DFT results

With r2SCAN, we obtain for orthorhombic Ga4PdPtY2 (Amm2, orthorhombic) an average Bader volume per Y atom of 15.2 Å^3, an average Bader volume per Pd atom of 21.7 Å^3, an average Bader volume per Pt atom of 24.7 Å^3 and an average Bader volume per Ga atom of 17.4 Å^3. Calculations on monoclinic CdLi2S4U (P2/m, monoclinic) with r2SCAN yield an average Bader volume per Li atom of 3.9 Å^3, an average Bader volume per Cd atom of 16.5 Å^3, an average Bader volume per U atom of 19.1 Å^3 and an average Bader volume per S atom of 29.2 Å^3.